First-principles data

Ni2InSn (P6_3/mmc, hexagonal) was studied in PET-OMat-S (machine-learned potential), where its elastic constant C44 equals 43.19 GPa, its Poisson's ratio (Hill average) equals 0.323, its longitudinal speed of sound in a polycrystal equals 4.341 km/s, its transverse speed of sound in a polycrystal equals 2.221 km/s and its elastic Debye temperature equals 291.4 K.
Ti6AlSb2 (P-62m, hexagonal) was studied in SevenNet-l3i5 (machine-learned potential) (remark: doubtful: it relaxed to a cell whose proportions differ from the given one's by over 8%), where its formation energy equals -0.39 eV per atom.
ScZrAu6 (P4/mmm, tetragonal) was studied in HSE06, where its calculated band gap equals 0.00 eV.
Within r2SCAN, ordered TiS0.5Se1.5 (Pm, monoclinic) (remark: doubtful: it includes the strain energy of another functional's geometry) is found to have a formation energy of -1.36 eV per atom.
LuRhH6 (R-3m) was studied in PBEsol, where its bulk modulus equals 90 GPa.
Within r2SCAN, L12 ZrRh3 (Pm-3m) is found to have a lowest optical phonon at the zone centre (negative if imaginary) of 153.7 cm⁻¹.
Within HSE06, CaPt3B (P4mm) (on the lattice of LaPt3B) is found to have a calculated band gap of 0.00 eV.
Within MACE-MPA-0 (machine-learned potential), Na3Ag2AuC6 (C2/m, monoclinic) is found to have a volume of 19.1 Å³ per atom.
SnGe2C5 (R3m, rhombohedral) was studied in GFN1-xTB (tight binding), where its calculated band gap equals 0.00 eV.
GaAl3N3P (Amm2, orthorhombic) was studied in RPA@r²SCAN (remark: doubtful: it includes the strain energy of another functional's geometry), where its formation energy equals -0.94 eV per atom.
Within PBEsol, Mg6S5Se (P-3m1, trigonal) (remark: without LO-TO splitting) is found to have a highest zone-center phonon frequency of 385 cm⁻¹.
Within PET-OMat-S (machine-learned potential), Ca6ZrO8 (Fm-3m, cubic) is found to have a lowest optical phonon at the zone centre (negative if imaginary) of 112.2 cm⁻¹, a mean lattice thermal conductivity at 300 K of 5.805 W/(m K) and a mean lattice thermal conductivity at 300 K with a single isotope of each element of 5.858 W/(m K).